Calculated properties

crystal	symmetry	case	functional	remark	result
Cu4AgHf	F-43m, #216	-	DFT-r2SCAN	without LO-TO splitting	highest optical phonon frequency at Γ 334 1/cm
V2Mg3O8	Cmce, #64	+1.5% biaxial strain in the (100) plane	r²SCAN+rVV10	-	volume 11.1 Å³/atom